Computed values

| Compound | Functional | Minimum adsorbate–surface C–Mo distance [Å] | Minimum adsorbate–surface H–Mo distance [Å] | Longest C-C bond length in the adsorbate [Å] | C–H bond distance in the adsorbate [Å] |
|---|---|---|---|---|---|
| CCHCHCHCHC/Mo(110) adsorption system | rev-vdW-DF2 | 2.06 | 2.06 | 1.46 | 1.15 |